First-principles data

Q: What does HSE give for a neutral Si vacancy (site 3 of 7) in Si7Ge4Sn3 (Cm) (42-atom cell, from the pure elements) (remark: doubtful: it includes the strain energy of another functional's geometry)?
A: The formation energy is 2.07 eV.

Q: What does r2SCAN+rVV10 give for a neutral O interstitial in Rb4AuBr3 (Cmmm) (32-atom cell, from the pure elements)?
A: The formation energy is -1.12 eV.

Task: estimate the OFR2 result for a neutral Sr vacancy defect in Au3 Ga6 Sr2 (P31m) (33-site supercell, all Δμ = 0 relative to the elemental phases) (remark: doubtful: it includes the strain energy of another functional's geometry).
Answer: formation energy 3.20 eV

Q: What does r2SCAN+D3(BJ) give for a neutral Se vacancy defect (site 1 of 4) in Hf3 S2 Se6 Zr1 (Cm) (36-site supercell, all Δμ = 0 relative to the elemental phases)?
A: The formation energy is 3.64 eV.

Task: estimate the GGA-PBEsol result for a neutral In vacancy in Cu6InSi (Pmm2) (32-atom cell, from the pure elements).
Answer: formation energy 1.50 eV

Q: What does PET-MAD-S 1.6 (machine-learned potential) give for a neutral Pd vacancy in PdAu2In (P4/mmm) (32-atom cell, from the pure elements)?
A: The formation energy is 0.85 eV.

Q: What does r2SCAN+SOC give for neutral H at an interstitial site in Ag2 Ge2 La1 Sr1 (P3̄m1) (24-site supercell, all Δμ = 0 relative to the elemental phases) (remark: doubtful: it includes the strain energy of another functional's geometry)?
A: The formation energy is -0.31 eV.

Q: What does GGA-PBEsol give for a neutral O vacancy (next to 3 Cr and 2 Mg) in MgCr2O4 (Cmcm) (42-atom cell, from the pure elements) (remark: not the ground state)?
A: The formation energy is 5.00 eV.